Simulation summary

- YGaAlN3 (space group Cm): DFT (PBEsol) electron effective mass 0.63 m_e
- orthorhombic BaSr₂Ti₃O₉ (space group Cmmm): BLYP electron effective mass 0.57 m_e
- MgZnGe2O4 (space group Pm): DFT-LDA electron effective mass 0.92 m_e
- Hf₃S₅Se, 2D form, +1.5% biaxial strain in its plane: DFT (r2SCAN) electron effective mass 0.48 m_e
- Ga2Al3As5 (space group I-4m2), at 6 GPa: PBE+D3 (remark: doubtful) electron effective mass 0.36 m_e
- tetragonal HfWO₅ (space group I4mm), on the lattice of TiWO5: DFT (PBEsol) electron effective mass 0.42 m_e
- trigonal Li₂CuI₃ (space group P3̄m1): DFT (PBE) electron effective mass 0.47 m_e
- tetragonal SnCdO₂ (space group P4mm), on the lattice of SnMgO2: DFT-LDA electron effective mass 0.31 m_e
- ScPb2NbO6 (space group Pmm2): DFT (PBEsol) (remark: doubtful) electron effective mass 0.87 m_e
- rhombohedral LiSbS₃ (space group R3c): DFT (PBE) (remark: doubtful) electron effective mass 0.59 m_e
- SiF4 (space group I4/mmm), at 2 GPa: RPBE+D3 electron effective mass 0.63 m_e
- cubic AlGa₃P₄ (space group P4̄3m), on the lattice of AlIn3P4: DFT-LDA electron effective mass 0.06 m_e
- SbNbC₂, 2D form: DFT (PBE) electron effective mass 0.26 m_e
- monoclinic LaYTa₂O₈ (space group P2): DFT (PBE) electron effective mass 1.80 m_e
- GaAl2BN4 (space group Pmm2): DFT (PBEsol) electron effective mass 0.40 m_e
- trigonal HfSnSi₂O₈ (space group P3), at 4 GPa: optB88-vdW electron effective mass 1.13 m_e
- orthorhombic Si₂CO₆ (space group C222), at 7.5 GPa: AM05 electron effective mass 0.75 m_e
- rhombohedral Pb₂ZrSnO₆ (space group R3m): DFT (PBEsol) electron effective mass 0.35 m_e
- Sn₃S₂Se₄, 2D form: DFT (PBEsol) (remark: doubtful) electron effective mass 0.33 m_e
- rhombohedral Ge₃Si₃N₈ (space group R3): PBE+D3 electron effective mass 0.36 m_e
- defect chalcopyrite mercury gallium selenide, -3% biaxial strain in the (110) plane, other dimensions held: DFT (r2SCAN) electron effective mass 0.14 m_e
- monoclinic MgZn₂O₃ (space group Cm): DFT (PBEsol) electron effective mass 0.22 m_e
- monoclinic HfTi₃O₈ (space group Cm): WC (remark: doubtful) electron effective mass 2.44 m_e
- monoclinic InGa₂AlO₆ (space group Cm), at 9 GPa: DFT-LDA electron effective mass 0.24 m_e